Crystal, Method, Work of separation [J/m²], Shortest distance across [Å], Interface dipole [eV]
Li2CeP2(0001) [P-3m1]/RbYS2(0001) [R-3m], r2SCAN+rVV10, 0.249, 3.18, 1.07